Simulation summary

formula; symmetry; system; functional; remark; result
monoclinic (P21/c) Hf0.25Zr0.75O2 with Ti on 6.25% of the cation sites; -; stress-free, one quasi-random Zr23Hf7Ti2O64 cell; r2SCAN+rVV10; -; "mean static permittivity (at fixed strain) 20.5; lowest principal static permittivity (at fixed strain) 16.2; middle principal static permittivity (at fixed strain) 21.5; highest principal static permittivity (at fixed strain) 23.6"
SiC (carborundum); P6₃mc; substitutional Ta on the Si site at a pure-edge threading dislocation (b = a), 4H polytype, b = 1/3⟨11-20⟩, line direction [0001], slip plane (11̄00), lowest-energy core found, defect spacing 10.1 Å along the line; r2SCAN; -; "distance from Ta to its nearest atom (at the core, charge 0) 1.94 Å; Löwdin charge of Ta (at the core, charge 0) 1.12 e; Hirshfeld moment of Ta (at the core, charge 0) 0.13 μB; distance of its best site from the core's centre (charge 0) 0.8 Å; excess Voronoi volume of its best site in the clean core (charge 0) 36.3 %"
a free-standing (-111) film of 6 cation layers cut from monoclinic (P21/c) ZrO2; -; bare, doped with 2 Y for Zr and 1 O vacancy per 44 Å² cell, dopants in the second cation layer; one-shot HSE06 on r2SCAN+rVV10 orbitals and geometries; "the same calculation in r2SCAN+rVV10 missed its lab check; includes a move of the O vacancy to the surface"; segregation energy from the film's middle (negative if favorable) -0.505 eV per Y
lone Au adatom on 1.5% biaxially compressed Al(111); -; -; transition-state theory on PBEsol with r2SCAN+rVV10's prefactor; not checked against measurements; rate per path of hopping in the easiest direction (25 °C) 3.4e+10 s⁻¹
Si (elemental silicon); -; Coᵢ defect, q = +1, S = 2/2, without phonon–carrier scattering, n_def = 1×10²⁰ cm⁻³; r2SCAN + T-matrix and Boltzmann transport; "this method missed its lab check on dopants that give free carriers; leaves out scattering by the defect's spin or reorientation"; "lattice thermal conductivity at 200 K 135 W/(m K); lattice thermal conductivity at 400 K 69.7 W/(m K); lattice thermal conductivity at 600 K 47.9 W/(m K)"
amorphous SiO2 with 1.4 free OH per nm²; -; "etch step (*O)2SiF2 + H2O(g) → (*O)SiF2(OH) + *OH (H2O breaking the Si-O back bond; once the site has reacted with 1 HF), at the Si that starts bonded to F at 1.58, F at 1.58, O at 1.59 and O at 1.61 Å, whose 1.61 Å bond breaks, 1.45 nm² cell"; transition-state theory on r2SCAN+rVV10; "this method missed its lab check on barriers; one patch of a glass that a learned potential made; one site of one small amorphous model; the surface is metastable, as it has a lower form"; "log10 of the rate of crossing the barrier in s⁻¹ (from the gas at 1 Torr, per free site, 25 °C) -9.1; log10 of the rate of crossing the barrier in s⁻¹ (from the gas at 1 Torr, per free site, 250 °C) -4.5; log10 of the rate of crossing the barrier in s⁻¹ (from the gas at 1 Torr, per free site, 600 °C) -1.9; log10 of the rate constant of crossing the barrier in s⁻¹ (from the adsorbed state, 25 °C) -6.3; log10 of the rate constant of crossing the barrier in s⁻¹ (from the adsorbed state, 250 °C) 1.5; log10 of the rate constant of crossing the barrier in s⁻¹ (from the adsorbed state, 600 °C) 5.7"
amorphous ternary oxide containing gallium and zinc in a mole ratio of 1 to 5; -; "Zn atom (bonded to 4 O; 3.52 Å from the defect) at an O vacancy (charge 0; the missing O was bonded to 4 Zn; nearest metals Zn at 1.3 Å, Zn at 1.7 Å, Zn at 1.8 Å, Zn at 2.9 Å and Zn at 3.5 Å)"; LAK on r2SCAN geometries; "such values missed their lab check; a learned potential made the glass; the sign means little, as η is near 1"; quadrupole coupling C_Q of ⁶⁷Zn -12.4 MHz
diffusion of the interstitial N in bulk MnP-type NiSi; -; -; PBEsol; not checked against measurements; migration barrier 0.74 eV
Ge–O bond cleavage in GeH(SiH₃)₂-OH (a cluster model of SiGe) by HF together with H₃O⁺ in aqueous solution; -; 3 extra explicit H2O, [preassociated etchant] = 1 M, associative mechanism; r2SCAN-D4/SMD//B3LYP-D4; this method missed its lab check; "Gibbs energy of the first transition state relative to the separated reactants (Ge-F forms and H transfer, 25 °C) 16.1 kJ/mol; Gibbs energy of the intermediate relative to the separated reactants (adduct, 25 °C) 10.2 kJ/mol; Gibbs energy of the product complex relative to the separated reactants (25 °C) 8.6 kJ/mol"
MgCp2 adsorbed on hydroxylated bixbyite In2O3(111), with 3.4 bridging OH per nm²; -; undissociated, 0.56 molecules/nm²; ωB97M-V//r2SCAN+rVV10; "not checked against measurements; partly dissociated, with a bond stretched by over 18%; a bond of the surface opens"; adsorption energy (negative if bound) -1.49 eV
MgZnO₂; Pmc2₁; Ce_Mg defect, ordered alloy; HSE06; not checked against measurements; emission width at 300 K (electron capture at charge +2) 0.73 eV
NbAl3; I4/mmm; D022 structure, in hydrostatic tension; r2SCAN; -; triaxial modulus 3B (three times the bulk modulus) 409 GPa
aqueous-phase hydrolysis of the Ga-O linkage by H₃O⁺ in the Ga(OH)F(H₂O)-OGa(OH)₂(H₂O) cluster representing Ga₂O₃; -; 3 extra explicit H2O, [etchant] = 1 M, hydrolysis pathway; r2SCAN-D4/SMD//B3LYP-D4; "this method missed its lab check; the change with temperature is unreliable; the metal has fewer neighbors than in many solids, so may react far more easily than its film; the metal may hold too few waters; ωB97M-V's barriers on metals are below measured ones; forms with a further bridge, which can be much lower, were left out"; "log10 of the Eyring rate per bond in s⁻¹ (80 °C, 1 mol/L of etchant) 5.4; log10 of the Eyring rate per bond in s⁻¹ (160 °C, 1 mol/L of etchant) 6.6"
a (111) superlattice of perovskite SrZrO3 and BaZrO3; -; 3 and 1 cation planes in turn, stress-free, space group P21, pseudocubic axes a ≤ b ≤ c; LDA; not checked against measurements; "lattice constant a 4.069 Å; lattice constant b 4.084 Å; lattice constant c 4.084 Å; volume per formula unit 67.87 Å³; mean bond angle at the anions that join octahedra 157.5 degrees; largest deviation of a cell angle from 90° 0.3 degrees"
Ag substituting for Al at the (211) twin boundary in θ-CuAl2; -; substituting for Al 1.1 Å from the boundary plane, one solute atom per 0.74 nm²; r2SCAN; not checked against measurements; segregation energy from a substitutional site in bulk CuAl2 (negative if bound) -0.37 eV
amorphous mixed oxide of indium, gallium and zinc in the atomic proportions 3:2:1; -; "In atom (bonded to 6 O; to 5 O without the defect; 2.75 Å from the defect) at interstitial H (charge -1; as a hydroxyl; nearest metals Ga at 2.5 Å, Ga at 2.6 Å, Ga at 2.6 Å, In at 2.8 Å and In at 2.8 Å)"; LAK on r2SCAN geometries; "such values missed their lab check, which had only other elements; a learned potential made the glass; it may ionize in a larger cell; metals trap two of the electrons, and in HSE06 such forms are almost never as stable as charge +1; includes a lasting rearrangement of the glass"; quadrupole coupling C_Q of ¹¹⁵In 182 MHz
amorphous HfO₂ with a surface fluorine density of 6.7 nm⁻²; -; "surface Hf atom (bonded to 6 O, and to F of the adsorbate; 3.7 Å below the adsorbate-free surface's top heavy atom) beside intact adsorbed WF6, 0.84 nm⁻² coverage"; r2SCAN ΔSCF on r2SCAN+rVV10 geometries; "its lab check passed, but had no case like this; one small patch, and a learned potential made the glass; the surface is metastable, as it has a lower form; a bond of the surface opens; less sure for a transition metal in a compound"; "core-level Hf 4f7/2 binding-energy shift (relative to the substrate's own line) 0.36 eV; initial-state part of the Hf 4f7/2 shift (relative to the substrate's own line) 0.30 eV; final-state (screening) part of the Hf 4f7/2 shift (relative to the substrate's own line) 0.06 eV"
amorphous ternary oxide containing indium and gallium in a mole ratio of 2 to 1; -; "O atom (bonded to 4 In; 3.87 Å from the defect) at interstitial H (charge +1; as a hydroxyl; nearest metals In at 2.5 Å, In at 2.6 Å, In at 2.8 Å, Ga at 2.8 Å and In at 3.1 Å)"; HSE06 on r2SCAN geometries; "such values missed their lab check; a learned potential made the glass"; quadrupole coupling C_Q of ¹⁷O -2.89 MHz
bare, unpassivated (100) TiN; -; "surface Ti atom (bonded to H and 5 N, and to Si of the adsorbate; 0.1 Å below the adsorbate-free surface's top heavy atom) beside intact adsorbed SiH3, 0.86 nm⁻² coverage"; RPBE ΔSCF on r2SCAN+rVV10 geometries; "its lab check passed, but had no case like this; its calibration, in a metal, may not carry over"; core-level Ti 2p3/2 binding energy (from the Fermi level, calibrated to one measured line) 454.87 eV
wurtzite GaN; P63mc; interstitial As, charge +3, no free-carrier scattering, averaged over directions; PBEsol (partly with r2SCAN force constants) + T-matrix and Boltzmann transport; "the same calculation in r2SCAN missed its lab check on dopants that give free carriers; the defect's scattering is probably a little low; rough, as an atom is too loosely held to be harmonic"; "threshold defect concentration (lowering the lattice thermal conductivity at 300 K by 10%) 2.9e+18 cm⁻³; threshold defect concentration (lowering the lattice thermal conductivity at 300 K by 50%) 3.6e+19 cm⁻³"
Ti2N; P42/mnm; I trapped at a vacancy of Ti, I next to 8 Ti and 2 N, host N displaced off the lattice sites, including the vacancy's formation, I taken from I2 gas, removed Ti referred to the pure element; r2SCAN+rVV10 on rescaled r2SCAN geometries; not checked against measurements; "solution energy (without zero-point energy) 5.03 eV; solution energy (with zero-point energy from r2SCAN) 5.05 eV"
Hf₀.₅Zr₀.₅O₂:Se in the polar Pca21 orthorhombic phase, 6.25% anion-site substitution; -; unstressed, disorder represented by a single Hf₁₆Zr₁₆O₆₀Se₄ quasirandom cell; LDA; not checked against measurements; "lattice constant a 5.246 Å; lattice constant b 5.123 Å; lattice constant c 5.050 Å"
hexagonal lanthanum sesquioxide; -; Hf_La–Zr_La, charge +1, spin 1/2, about Cs symmetry, nucleus: La with 7 O at 2.36 to 2.79 Å, 6.49 Å from the atom with the most spin, mean of 2 alike; r2SCAN on HSE06 geometries; this charge is never the stable one; net spin on the atom (in its Voronoi cell) 0.004 electrons
Ir(100): cyclo[CCCH₂CH₂CCH(O)CH₂CH₂]* → cyclo[CCCH₂CH₂CH(O)CCH₂CH]* + H*; -; -; rev-vdW-DF2; -; "C-H distance in the transition state (breaking bond) 1.49 Å; magnitude of the transition state's imaginary frequency (rigid slab) 829 cm-1; net Bader charge on the adsorbate in the transition state -0.88 e; zero-point correction to the forward barrier -0.17 eV"